formula  symmetry  theory  E_f [eV per atom]  measured
SbBO4  I41/amd  DFT (r2SCAN)  -1.79  -
Th2S3-type titanium(III) oxide  -  DFT (r2SCAN)  -3.16  Ti2O3 (R-3c): formation enthalpy = -1521.6 kJ/mol, or -3.1541 eV/atom (298 K)
Bi3SbS6  R-3m  r²SCAN+rVV10  -0.38  -
TlSb3S5  P21/c  r²SCAN+rVV10  -0.36  -